Computed values

| Crystal | Space group | System | Functional | Remark | Isotropic part of the zinc-67 hyperfine coupling [MHz] | Axial hyperfine parameter b(⁶⁷Zn) (where A∥ = a + 2b) [MHz] |
|---|---|---|---|---|---|---|
| wurtzite ZnO | P63mc | Sb on Zn's site, charge +2, spin 1/2, about C3v symmetry, nucleus: Zn with 4 O at 1.96 to 2.05 Å, 5.16 Å from the atom with the most spin | HSE06 hybrid DFT | this charge is never the stable one; the isotropic part lacks core polarization | 2.23 | 0.23 |